{"formula": "ZrMo2O8", "sg": "Pmn21", "xc": "HSE", "calculated VBM–CBM gap [eV]": 4.64}
{"formula": "monoclinic LuScSe2O6F2", "sg": "Pm", "xc": "SevenNet-0 (machine-learned potential)", "volume per atom [Å^3/atom]": 15.4}